First-principles data

Ni at the (20-21)[1-210] symmetric tilt grain boundary in hcp Ru, substituting for Ru, 1.39 solute atoms per nm² | r2SCAN | minimum Ni-Ru distance 2.36 Å | net Bader charge of the Ni solute atom -0.03 e | normal expansion relative to the clean grain boundary -0.03 Å